First-principles data

With LAK on r²SCAN geometries, we obtain for an O atom (bonded to 1 In, 1 Ga and 1 Zn; 3.26 Å from the defect) at interstitial H (charge +1; as a hydroxyl; nearest metals Zn at 2.6 Å, Zn at 2.6 Å, In at 2.8 Å, In at 2.9 Å and Ga at 3.2 Å) in InGaZnO4 in a low-density amorphous state at 5.24 g/cm³ (remark: such values missed their lab check; a learned potential made the glass) a nuclear quadrupole coupling constant C_Q of ¹⁷O of -4.94 MHz.